(101) face of alpha-cristobalite SiO₂ carrying 4.9 hydroxyls per square nanometre as single silanols, C atom (in C4H11N2Sb; bonded to 3 H and N; C-N 1.45 Å) of the adsorbed product of the step O-Sb(NMe2)2* + H → O-Sb(NMe2)(NMeCH2)* + H2 (earlier: Sb(NMe2)3 binds at O-H and loses NMe2 as HNMe2), at a coverage of 0.61/nm² by r2SCAN+rVV10 (remark: the product may have lower forms) => C–H bond length 1.09 Å, z − z(top heavy atom of the adsorbate-free surface) 3.0 Å